Calculated properties

Ga2B4N3As3 (space group Amm2) by rVV10 (remark: doubtful) => conduction-band effective mass 0.46 m_0
Mg2ZnBN3 (space group No. 194), under biaxial strain of -2.25% in the (0001) plane, other dimensions fixed by GLLB-SC => conduction-band effective mass 0.27 m_0
C13H10N4O5 (space group No. 5), under biaxial strain of -3% in the (010) plane by r²SCAN+D3(BJ)-ATM (remark: doubtful) => conduction-band effective mass 3.46 m_0
Hf2N2O (space group No. 12) by DFT (r2SCAN) => conduction-band effective mass 1.53 m_0
Y2Si2O7 (space group Fd-3m) by mTASK => conduction-band effective mass 1.41 m_0
IrF3 (space group No. 167) by optB88-vdW (remark: doubtful) => conduction-band effective mass 6.40 m_0
AgFeBr2I2 (space group No. 5) by r²SCAN+rVV10 => conduction-band effective mass 4.97 m_0
Mg2Cd4Se2S3Te (space group No. 8), shear strain of +5.4% between the [100] and [010] directions by DFT (PBEsol) => conduction-band effective mass 0.12 m_0
La2AgAuO4 (space group No. 2), +2% strain applied along the [010] axis by r²SCAN-L => conduction-band effective mass 0.66 m_0
InAl4As4Sb (space group No. 119) by LAK => conduction-band effective mass 0.19 m_0
C6H5ClN2 (space group P-1) by r²SCAN+D3(BJ) (remark: doubtful) => conduction-band effective mass 6.60 m_0
KAgHgS2 (space group No. 12) by HLE16 => conduction-band effective mass 0.43 m_0
C10H4N2S2 (space group No. 2) by DFT (LDA) => conduction-band effective mass 2.02 m_0
SrPbSSe (space group No. 160) by DFT (LDA) => conduction-band effective mass 0.22 m_0
W4Se5O3 (space group No. 8) by rev-vdW-DF2 (remark: doubtful) => conduction-band effective mass 0.52 m_0
CsGeO6Cl (space group No. 149), +1.6% [11-20] uniaxial strain, lateral dimensions fixed by optB88-vdW => conduction-band effective mass 0.64 m_0
KYHfTiO6 (space group F-43m) by DFT (PBEsol) => conduction-band effective mass 0.50 m_0
double perovskite Sr2CoNbO6 (space group No. 225) by HLE17 (remark: doubtful) => conduction-band effective mass 0.52 m_0
C4Cl4S3 (space group P-1) by DFT (LDA) => conduction-band effective mass 1.17 m_0
Ba4PbO5 (space group I4), on the lattice of Sr4PbO5 by DFT (PBEsol) (remark: doubtful) => conduction-band effective mass 0.59 m_0
InRhF6 (space group No. 148) by DFT (PBEsol) => conduction-band effective mass 2.32 m_0
C4Cl6Ge2O4Ru (space group No. 14) by r²SCAN+rVV10 (remark: doubtful) => conduction-band effective mass 4.17 m_0
triclinic Ag2Mo2O7, under biaxial strain of -2% in the (100) plane by DFT (PBEsol) (remark: doubtful) => conduction-band effective mass 2.36 m_0
ZnSb2Te (space group No. 160) by HSE06+D3(BJ) => conduction-band effective mass 0.19 m_0
Mg2Cd4Se4TeS (space group No. 8) by DFT (PBEsol) => conduction-band effective mass 0.11 m_0
Mg2CdHgTe4 (space group I-4), +3% biaxial strain in the (001) plane by hybrid DFT (HSE06) => conduction-band effective mass 0.14 m_0
oxammite (C2H10N2O5), under biaxial strain of +0.8% in the (100) plane by r²SCAN+D3(BJ) => conduction-band effective mass 1.79 m_0
Tl2PdF3Br (space group No. 38) by vdW-DF-cx => conduction-band effective mass 0.91 m_0
CdCN2 (space group No. 166) by rev-vdW-DF2 (remark: doubtful) => conduction-band effective mass 0.67 m_0
SrCaS2O8 (space group No. 148) by r²SCAN+rVV10 => conduction-band effective mass 0.48 m_0
KHg2Cl5 (space group No. 71) by DFT (r2SCAN) => conduction-band effective mass 0.33 m_0
NaCaIrH6 (space group No. 129), under biaxial strain of -0.8% in the (001) plane by mBJ => conduction-band effective mass 0.69 m_0